DFT results

Within HSE06, C on Si's site next to a vacancy of Si in diamond cubic Si [Fd-3m] (charge +1, spin 1/2, about C3v symmetry, nucleus: Si with 3 Si at 2.34 to 2.37 Å, 4.34 Å from the atom with the most spin, mean of 3 alike) (remark: sensitive to the k-mesh; rough, as it's sensitive to the k-mesh; the isotropic part lacks core polarization) is found to have an isotropic ²⁹Si hyperfine coupling a of -4.08 MHz and an axial ²⁹Si hyperfine coupling b (A∥ = a + 2b) of -1.24 MHz.
Li migration by the vacancy mechanism in TiN [Fm-3m] (on Ti's site, paired with a vacancy of Ti) was studied in RPBE on r2SCAN geometries (remark: not checked against measurements; activation energies built on it missed their lab check), where its migration barrier (in all three dimensions) equals 3.04 eV and its top of the highest hop in which the guest moves (above the lowest guest-vacancy pair) equals 1.56 eV.
Within DD-RSH-CAM, a gold substitutional on silicon in zircon-type ZrSiO4 is found to have a distance from the Au atom to its nearest neighbour, O (charge +1) of 1.84 Å, a displacement of the Au atom from the lattice site (charge +1) of 0.09 Å, a distance from the Au atom to its nearest neighbour, O (charge 0) of 1.87 Å, a displacement of the Au atom from the lattice site (charge 0) of 0.43 Å, a distance from the Au atom to its nearest neighbour, O (charge -1) of 1.94 Å and a displacement of the Au atom from the lattice site (charge -1) of 0.00 Å.
InP (F-43m) at a substitutional Cd doping level of 3.1×10²⁰ cm⁻³ (In-site dopant fraction x = 1.56%) (periodic array of neutral dopants, at the undoped r2SCAN+rVV10 lattice, no spin-orbit coupling) was studied in TASK on r2SCAN geometries (remark: the same calculation in HSE06 missed its lab check), where its rise of the absorption edge (undoped host with as many holes in rigid bands) equals 0.213 eV, its optical effective mass (undoped host with as many holes in rigid bands) equals 0.487 m_e and its unscreened plasma energy (undoped host with as many holes in rigid bands) equals 0.932 eV.
the gas-phase reaction In(NMe2) → In + NMe2 was studied in PBE0-D3(BJ), where its In-N distance to the leaving ligand in the reactant equals 2.089 Å, its total Wiberg-Mayer bond order to the leaving ligand equals 0.95, its relaxed force constant of the bond that breaks equals 222 N/m, its Bader charge on the leaving ligand in the reactant equals -0.59 e and its electronic dissociation energy to unrelaxed fragments equals 254 kJ/mol.
the bond scission of adsorbed Ta(CH3)3Cl that gives Ta(CH3)2Cl* and CH3* on the Al-terminated (110) surface of Al3Ta was studied in rev-vdW-DF2, where its Ta-C distance in the transition state (breaking bond) equals 3.41 Å, its magnitude of the transition state's imaginary frequency (rigid slab) equals 57 cm-1, its net Bader charge on the adsorbate in the transition state equals -1.70 e and its zero-point correction to the forward barrier equals -0.03 eV.
the gas-phase dissociative electron attachment e⁻ + GaMe2(NHtBu) → GaMe(NHtBu)⁻ + CH3 was studied in r2SCAN-D4//ωB97X-D3(BJ) (remark: not checked against measurements), where its thermochemical threshold energy at 0 K equals 1.83 eV.
the gas-phase reaction Mo(PhEt)2 → Mo(PhEt) + PhEt (PhEt: ethylbenzene) was studied in RPBE//PBE0-D3(BJ) (remark: not checked against measurements), where its reaction enthalpy at 298 K equals 269.8 kJ/mol.
Within LAK on r2SCAN geometries, an O atom (bonded to 2 In, 1 Ga and 1 Zn; 3.78 Å from the defect) at interstitial H (charge -1; as a hydroxyl; nearest metals Zn at 2.4 Å, Zn at 2.4 Å, Zn at 2.5 Å, Zn at 2.5 Å and Ga at 2.6 Å) in InGaZnO4 (amorphous, low density, 4.75 g/cm³) (remark: such values missed their lab check; a learned potential made the glass; it may ionize in a larger cell; metals trap two of the electrons, and in HSE06 such forms are almost never as stable as charge +1; the sign means little, as η is near 1) is found to have a quadrupole coupling C_Q of ¹⁷O of 3.67 MHz.
silicon dangling bond with two Si neighbors and one O neighbor, near the interface between Si(001) and Al2O3 (0.6 Å into the Si from interface 2, the lower (001) face of Si against Al2O3, total charge +1, reaction: Si-H → bare Si + H in a nearby bond) was studied in r2SCAN (remark: one path at one site in one model; only H's modes are counted; the same calculation in HSE06 missed its lab check), where its zero-point correction to the forward barrier (with hydrogen) equals -0.070 eV, its zero-point correction to the forward barrier (with deuterium) equals -0.050 eV, its zero-point correction to the reverse barrier (with hydrogen) equals -0.054 eV, its zero-point correction to the reverse barrier (with deuterium) equals -0.038 eV, its zero-point correction to the reaction energy (with hydrogen) equals -0.016 eV and its zero-point correction to the reaction energy (with deuterium) equals -0.011 eV.
Si-Si scission by HF2⁻(aq) (Si model cluster: Si(OH)F2-SiH3) (3 further explicit waters, etchant at 1 mol/L, associative path) was studied in ωB97M-V/SMD//B3LYP-D4 (remark: this method missed its lab check), where its gas-phase electronic part of the Gibbs energy barrier at 25 °C equals 91.9 kJ/mol, its continuum solvation part of the Gibbs energy barrier at 25 °C equals -23.8 kJ/mol, its zero-point part of the Gibbs energy barrier at 25 °C equals -6.8 kJ/mol, its thermal enthalpy part of the Gibbs energy barrier at 25 °C equals -1.9 kJ/mol and its entropic (-TΔS) part of the Gibbs energy barrier at 25 °C equals 2.7 kJ/mol.
One CO2 molecule in organosilicate glass (SiCOH) with CH3/Si = 1/3 (Si30C10O55H30 model) (at one cell's lowest site, centred 2.32 Å from the nearest atom of the undisturbed glass, closest contact O to H 2.48 Å) was studied in r2SCAN+rVV10 (remark: not checked against measurements; the glass is a bond-switching model), where its solution energy (from the free gas, negative if bound) equals -0.46 eV and its zero-point correction to the solution energy equals 0.03 eV.
Within ωB97M-V/SMD//B3LYP-D4, the reaction of HBr with MoO2(OH)–OMoO2OH (model compound for MoO3) that cleaves the Mo–O linkage in aqueous solution (3 further explicit waters, etchant at 1 mol/L, its parts already together, a path on which the metal first binds the new group) (remark: this method missed its lab check; the vibrations don't confirm a saddle; includes the metal's uptake of water; the metal may hold too few waters; forms with a further bridge, which can be much lower, were left out) is found to have an electronic energy of the second transition state relative to the separated reactants (Mo-O breaks) of -20.3 kJ/mol.
Within ωB97M-V//ωB97X-D3(BJ), the reaction C2F5Br⁺(g) → CF3CFBr(g) + F⁺(g) (parent molecule: bromopentafluoroethane) (remark: not checked against measurements) is found to have a dissociation energy at 0 K of 11.16 eV.
Within r2SCAN, an O atom (bonded to 3 Ga; to 3 Ga and 1 Zn without the defect; 3.93 Å from the defect) at an O vacancy holding one H (charge -1; as H on metal; the missing O was bonded to 3 Ga; nearest metals Ga at 1.4 Å, Zn at 2.0 Å, Ga at 2.3 Å, Zn at 3.0 Å and Ga at 3.2 Å) in amorphous oxide with a metal composition of In:Ga:Zn = 1:2:1 (remark: not checked against measurements; a learned potential made the glass; metals trap two of the electrons, and in HSE06 such forms are almost never as stable as charge +1; without the cell's charged background, about 0.2 eV higher per unit of positive charge; with the core hole its sign may differ) is found to have an initial-state O 1s binding-energy shift (relative to its element's mean in the defect-free film) of -0.08 eV and an initial-state O 1s binding-energy shift (relative to the same atom without the defect) of 0.14 eV.
The removal of one surface atom as H2O(g) on fluorinated TiO2(110) (rutile, rearranged, with terminal F and μ-F) + 5.2 adsorbed HF per nm² (1.15 nm² cell) was studied in RPBE//r2SCAN+rVV10 (remark: not checked against measurements; a rebuilt layer, which a real surface needn't reach; an upper bound; sensitive to the slab's thickness), where its removal energy (at the easiest site found, with any ligands taken from the surface) equals 0.49 eV.
Within ωB97M-V//ωB97X-D3(BJ), loss of Cl⁻ from gaseous ZrCl2⁻ to give ZrCl (remark: not checked against measurements; a ground state's spin is unsure) is found to have a dissociation energy at 0 K of 3.33 eV.
The removal of one surface atom as NH3(g) on (0001) surface of GaN, three quarters of its topmost gallium atoms capped by OH and the remainder by H2O, following adsorption of 1.0 HCl per square nanometer (1.05 nm² cell) was studied in HSE06//r2SCAN+rVV10 (remark: not checked against measurements; an upper bound; the polar slab has an unscreened field; the starting surface has a lower form), where its removal energy (at the easiest site found, with any ligands taken from the surface) equals 1.24 eV.
the reaction MoHOCl3* + H* → MoOCl3* + H2* on the Mo(110) surface was studied in RPBE//rev-vdW-DF2 (remark: this method puts whole depositions too far uphill), where its reaction energy (each species adsorbed separately) equals 0.65 eV.
Within PBE0-D3(BJ)//ωB97X-D3(BJ), the reaction of SiCl4 with SiHCl3 to form Si2Cl6 and HCl in the gas phase (remark: not checked against measurements) is found to have a reaction enthalpy at 298 K of 79.0 kJ/mol.
Within HSE06 + Boltzmann transport with a constant relaxation time, monoclinic SrIn4 [C2/m, no. 12] (r2SCAN structure, axes b < c < a) (remark: the same calculation in r2SCAN missed its lab check on Hall coefficients for a constant mean free path; the mean Hall coefficient's sign depends on the scattering that is assumed; so anisotropic that a polycrystal's value can lie far from the mean) is found to have an ordinary weak-field Hall coefficient at 295 K (negative if electron-like) (averaged over directions) of 2.73 ×10⁻¹⁰ m³/C.
e + BBr3 → Br + BBr2+ + 2e (dissociative ionization, gas phase) was studied in ωB97M-V//ωB97X-D3(BJ) (remark: not checked against measurements), where its thermochemical threshold energy at 0 K equals 11.26 eV.
Within ωB97M(2)//PBE0-D3(BJ), gaseous P(NMe2) is found to have an energy of the triplet relative to the singlet of 17.9 kJ/mol.
Within r2SCAN+rVV10, the reaction Ni* + 2 F* + SiCl4(g) → Ni vacancy + NiFCl(g) + SiFCl3(g) at a top Ni atom (originally bonded to 5 F) on (110) facet of NiF2 (1.20 nm² cell) (remark: this method missed its lab check on which materials etch) is found to have an overall reaction energy per atom removed of 4.53 eV.
The reaction Mo(cht)(CO)3 → C10H7MoO3* + H* (by C-H scission; Mo(cht)(CO)3 = tricarbonyl(cycloheptatriene)molybdenum) at a full inhibitor layer of trimethoxy(propyl)silane (bound by Si(nPr)(OMe)3 → SiC5H13O2* + CH2O* + ½ H2; 2.0 per nm²), less one molecule per cell, on bare W(110) slab (1.48 nm² cell) was studied in r2SCAN+rVV10 (remark: the reference layer relaxed to a lower form), where its reacting C-H distance at the transition state equals 1.62 Å, its reacting H-W distance at the transition state equals 1.78 Å and its reacting C-W distance at the transition state equals 2.31 Å.
A C atom (in a molecule with no bond to the surface; bonded to 2 C and F; one of 2 alike) of intact adsorbed hexafluorobutadiene on amorphous SiO2 surface with OH at an areal density of 4.1 nm⁻² (coverage 0.69 per nm²) was studied in PBEsol ΔSCF on r2SCAN+rVV10 geometries (remark: not checked against measurements; one small patch, and a learned potential made the glass; the surface is metastable, as it has a lower form), where its core-level C 1s binding-energy shift (relative to C bonded to 2 C and F in gaseous C4F6) equals -0.81 eV.
A chromium substitutional on silicon in beta-Si3N4 (charge 0, spin 1, about Cs symmetry, nucleus: Si with 4 N at 1.71 to 1.74 Å, 2.94 Å from the atom with the most spin, mean of 4 alike) was studied in DD-PBE0 on HSE06 geometries, where its net spin on the atom (in its Voronoi cell) equals 0.007 electrons.
gaseous SiCpMe⁻ (doublet, rearranged, anion of: (cyclopentadienyl)(methyl)silicon) was studied in ωB97X-D3(BJ), where its zero-point energy equals 3.221 eV.
Tc on Hf's site in monoclinic HfO2 [P21/c] (net spin 3 μB at charge 0 and 2 μB at charge -1) was studied in HISS (remark: such values missed their lab check), where its vertical emission energy if radiative (electron capture at charge 0) equals 1.29 eV and its vertical photoionization energy (electron release from charge -1) equals 3.17 eV.
A scandium substitutional on zinc in wurtzite ZnO [P63mc, no. 186] was studied in r2SCAN, where its Bader charge of the Sc atom (defect charge +1) equals 2.03 e.
SiCl2F2 adsorbate on the silicon-terminated (112) face of tetragonal-phase WSi2 was studied in detailed balance with unit sticking on rev-vdW-DF2 (remark: this method missed its lab check on binding energies), where its log10 of the desorption rate constant in s⁻¹ (200 °C) equals 13.1, its log10 of the desorption rate constant in s⁻¹ (300 °C) equals 13.6 and its log10 of the desorption rate constant in s⁻¹ (400 °C) equals 13.8.
Within LDA, the 8-formula-unit anatase TiO2 supercell with 1 Zr substituted for Ti ((001) film at -2% biaxial strain, space group P2, the ideal anatase cell's axes a ≤ b, single domain at 0 K and fixed strain) (remark: the same calculation in r2SCAN+rVV10 missed its lab check; its symmetry isn't settled) is found to have a mean static permittivity of 33.5, a static permittivity normal to the film of 24.8, a static permittivity along a of 37.8, a static permittivity along b of 37.8 and a static permittivity along c of 24.8.